Calculated properties

Cs2K4Zn2O5 (space group C2/m), (111) surface / r2SCAN / ionisation energy: 2.22 eV
AgZn2InS4 (space group I-42m) / r2SCAN+rVV10 / E_form: -0.75 eV/atom
V3Sb4 (space group C2/m) / r2SCAN+rVV10 / magnetization M: 0.00 μB/atom
In2Ti2O7 (space group Fd-3m), (110) surface / r2SCAN (remark: perhaps lowered by a distortion) / surface energy γ: 1.04 J/m2
Pb16FeZr15O48 (space group P1) / r2SCAN / volume: 14.4 Å^3/atom
Ca2Pt7GaP3 (space group I-4m2) / r2SCAN / E_form: -0.93 eV/atom
LiSr2ReN4 (space group P2_1/m) / DD-r2SCANH with spin-orbit coupling / difference between the lowest direct and fundamental band gaps (E_dir − E_g) in DD-r2SCANH: 0.00 eV
CaCo2P2 (space group I4/mmm) / r2SCAN / theoretical VBM–CBM gap: 0.00 eV
Rb2AgErCl6 (space group Fm-3m), (210) surface / r2SCAN+rVV10 / surface energy γ: 0.32 J/m2
LaV47N24 (space group Cm), (010) surface / r2SCAN / surface energy γ: 2.49 J/m2
Rb2Pb2Ge2O7 (space group P-3m1) / G0W0 with spin-orbit coupling / theoretical VBM–CBM gap: 5.15 eV
Hf2C (space group P-3m1), He(i) defect / r2SCAN / E_bind (single He interstitial): -2.09 eV / relaxation volume of one He interstitial: 3.9 Å^3 / difference in total cell magnetic moment (with minus without one interstitial He atom): 1.73 μB
InZr6N4 (space group Cmcm) / LDA / calculated density: 7.61 g/cm3 / signed distance to the hull of all other phases (positive above): 75 meV atom⁻¹ / D(E_F): 0.41 per eV per atom
LiAg3In (space group P2_1/m) / r2SCAN / incompressibility: 75 GPa
chalcopyrite ZnGeSb2 (space group I-42d) / HSEsol / E_form: -0.04 eV/atom
Ho4Ga3Ge (space group Pmm2) / r2SCAN (remark: 4f moments left out; the magnetic order is undecided) / magnetization M: 0.13 μB/atom